Computed values

La2NiCu in Fm-3m
functional: OFR2
remark: doubtful: it includes the strain energy of another functional's geometry
relative total energy (P21/m phase taken as zero): 81.52 meV per atom

CsKMgPb in Amm2
functional: hybrid DFT (HSE06)
remark: doubtful: it includes the strain energy of another functional's geometry
relative total energy (P21/m phase taken as zero): 11.81 meV per atom